First-principles data

Compound & Space group & Case & Theory & Remark & Result \\
\hline
LiMg$_2$ & P$\bar{3}$m1, #164 & uniaxial [11$\bar{2}$0] strain of +1.5% & PBE+D3(BJ) & - & DOS near E$_F$ (about ±0.2 eV) 0.421 states/eV per atom \\
hcp Cd & P6$_3$/mmc, #194 & under 3 GPa pressure & LDA & - & DOS near E$_F$ (about ±0.2 eV) 0.222 states/eV per atom; mean carrier speed at the Fermi energy 13.97 10⁵ m/s \\
VWS2Se2 & P3m1, no. 156 & - & PBE+D3(BJ) & - & DOS near E$_F$ (about ±0.2 eV) 0.256 states/eV per atom; spin polarization near the Fermi level -42.41 %; largest local spin magnetic moment μ$_{spin}$ 0.757 μB \\
Ta3Ga2 & P4/mbm & - & PW91 & - & DOS near E$_F$ (about ±0.2 eV) 0.326 states/eV per atom \\
ordered TiSe$_{0.5}$S$_{0.5}$ & Pmm2, #25 & under biaxial strain of +2.4% in the (010) plane & GGA-PBEsol & doubtful & DOS near E$_F$ (about ±0.2 eV) 0.188 states/eV per atom \\
B2 NiAl & Pm-3m & -3% biaxial strain in the (110) plane & MS2 & - & DOS near E$_F$ (about ±0.2 eV) 0.394 states/eV per atom; mean carrier speed at the Fermi energy 7.244 10⁵ m/s; strain energy per atom 25.25 meV atom⁻¹; average in-plane stress (σ$_{xx}$ + σ$_{yy}$)/2 (tensile > 0) -13.32 GPa \\
Hf2CS MAX phase & P63/mmc & - & optB88-vdW & - & DOS near E$_F$ (about ±0.2 eV) 0.168 states/eV per atom \\
Zr6TiTe2 & P-62m & on the lattice of Zr6NiTe2 & GGA-PBEsol & - & DOS near E$_F$ (about ±0.2 eV) 0.736 states/eV per atom \\
NbWCN & P3m1, #156 & under biaxial strain of +0.75% in the (0001) plane & GGA-PBE & - & DOS near E$_F$ (about ±0.2 eV) 0.146 states/eV per atom; strain energy per atom 2.901 meV atom⁻¹; average in-plane stress (σ$_{xx}$ + σ$_{yy}$)/2 (tensile > 0) 5.692 GPa \\
HfWO$_4$ & Cmmm, #65 & under biaxial strain of -0.5% in the (001) plane & GGA-PBE & - & DOS near E$_F$ (about ±0.2 eV) 0.766 states/eV per atom; strain energy per atom 0.605 meV atom⁻¹; average in-plane stress (σ$_{xx}$ + σ$_{yy}$)/2 (tensile > 0) -1.403 GPa \\
La$_2$MnFeO$_6$ & R$\bar{3}$, #148 & uniaxial [0001] strain of -1% & GGA-PBEsol & not the ground state & DOS near E$_F$ (about ±0.2 eV) 0.330 states/eV per atom; spin polarization near the Fermi level -99.77 %; largest local spin magnetic moment μ$_{spin}$ 3.571 μB; strain energy per atom 0.889 meV atom⁻¹; applied uniaxial stress (σ > 0 for tension) -2.221 GPa \\
La$_2$TiScO$_6$ & P4/mmm, #123 & - & LDA & - & DOS near E$_F$ (about ±0.2 eV) 0.367 states/eV per atom \\
Fe2Pt3Pd3 & P4mm & -2.25% biaxial strain in the (001) plane & LDA & - & DOS near E$_F$ (about ±0.2 eV) 1.196 states/eV per atom; spin polarization near the Fermi level -40.09 %; largest local spin magnetic moment μ$_{spin}$ 3.207 μB \\
CuSe & Fm$\bar{3}$m, #225 & - & PW91 & - & DOS near E$_F$ (about ±0.2 eV) 0.504 states/eV per atom; mean carrier speed at the Fermi energy 8.422 10⁵ m/s \\
TiMoS4 & P-6m2 & +0.75% shear strain between [11-20] and [1-100] & LDA & doubtful & DOS near E$_F$ (about ±0.2 eV) 0.202 states/eV per atom \\
A15 V3Si & Pm-3n & +0.5% biaxial strain in the (001) plane & GGA-PBEsol & doubtful: the average over energy may be far from the value at the Fermi level itself, and can even change the other way & DOS near E$_F$ (about ±0.2 eV) 1.481 states/eV per atom \\
TaW$_4$ & C2/m, #12 & under biaxial strain of -1.2% in the (001) plane & GGA-PBEsol & - & DOS near E$_F$ (about ±0.2 eV) 0.379 states/eV per atom; strain energy per atom 7.749 meV atom⁻¹; average in-plane stress (σ$_{xx}$ + σ$_{yy}$)/2 (tensile > 0) -6.421 GPa \\
FeI$_2$ & - & free-standing 2D crystal & MS2 & - & DOS near E$_F$ (about ±0.2 eV) 0.916 states/eV per atom; spin polarization near the Fermi level -99.94 %; largest local spin magnetic moment μ$_{spin}$ 3.381 μB \\
D023 ZrAl$_3$ & - & - & GGA-PBE & - & DOS near E$_F$ (about ±0.2 eV) 0.270 states/eV per atom \\
Ga$_3$AlN$_3$As & P3m1, #156 & - & GGA-PBE & - & DOS near E$_F$ (about ±0.2 eV) 0.163 states/eV per atom \\
Cd$_3$In & Pm$\bar{3}$m, #221 & - & LDA & - & DOS near E$_F$ (about ±0.2 eV) 0.330 states/eV per atom; mean carrier speed at the Fermi energy 14.82 10⁵ m/s \\
FeCoNi & P3m1, #156 & biaxially strained by +1.5% in the (0001) plane, cell otherwise fixed & GGA-PBE & - & DOS near E$_F$ (about ±0.2 eV) 1.276 states/eV per atom; mean carrier speed at the Fermi energy 2.339 10⁵ m/s; spin polarization near the Fermi level -74.94 %; largest local spin magnetic moment μ$_{spin}$ 2.554 μB; strain energy per atom 6.900 meV atom⁻¹; average in-plane stress (σ$_{xx}$ + σ$_{yy}$)/2 (tensile > 0) 6.323 GPa \\
RhPd & P4/mmm & -1.2% uniaxial strain along [110] & LDA & - & DOS near E$_F$ (about ±0.2 eV) 1.767 states/eV per atom; mean carrier speed at the Fermi energy 3.570 10⁵ m/s \\
Mo$_4$O$_5$ & I4/m, #87 & cell parameters taken from Ti$_4$O$_5$ & GGA-PBE & - & DOS near E$_F$ (about ±0.2 eV) 0.512 states/eV per atom \\